Calculations on a Si dangling bond (backed by three Si) near the interface of Al2O3 on Si(001) (0.5 Å into the Si from interface 2, the lower (001) face of Si against Al2O3, total charge 0, reaction: Si-H + H2O → Si-OH + H2) with r²SCAN + transition-state theory with a kT/h prefactor (remark: one path at one site in one model; the reactants have a lower arrangement; not checked against measurements) yield a log₁₀ of the forward reaction rate (s⁻¹) including zero-point energy at 125 °C of -7.3 and a log₁₀ of the forward reaction rate (s⁻¹) including zero-point energy at 400 °C of 1.2.